## trigonal In₆N₃PAs₂ (P3m1, no. 156)
r2SCAN meta-GGA results
DOS near E_F (about ±0.4 eV): 0.101 states/eV per atom

## Al2W2O7 (C2/m), at 10 GPa
r²SCAN+SOC results
DOS near E_F (about ±0.4 eV): 0.081 states/eV per atom

## tetragonal Ti₆ZnSn (P4/mmm, no. 123), under uniaxial strain of -2% in the [001] direction
DFT-LDA results
DOS near E_F (about ±0.4 eV): 1.367 states/eV per atom

## monoclinic TaNb₂Co₂Al₇ (Cm, no. 8), under uniaxial strain of -1.5% in the [010] direction
DFT-LDA results
DOS near E_F (about ±0.4 eV): 0.671 states/eV per atom

## monoclinic Cu₄NiSi₂S₇ (C2, no. 5), pressure: 3 GPa
DFT (PBEsol) results
DOS near E_F (about ±0.4 eV): 0.447 states/eV per atom
spin polarization near E_F: -14.14 %
maximum local spin moment: 0.585 Bohr magnetons

## AlPd3 (Pm-3m), on the lattice of CrPd3
HSE06 hybrid DFT results
DOS near E_F (about ±0.4 eV): 0.537 states/eV per atom

## cubic HfFeRhIn (F4̄3m, no. 216)
SOGGA results
DOS near E_F (about ±0.4 eV): 0.473 states/eV per atom

## orthorhombic TaNbSe (Imma, no. 74)
HSE03 results
DOS near E_F (about ±0.4 eV): 0.506 states/eV per atom